Sr3AgIn, (001) slab, film thickness ca. 11 Å, Miller indices {110} in the underlying tetragonal lattice, Ga substitution at the outermost In positions / r²SCAN / work function 2.84 eV
AgCu8 (R-3), (0001) surface, 18.8 Å film / r2SCAN+SOC / work function 4.79 eV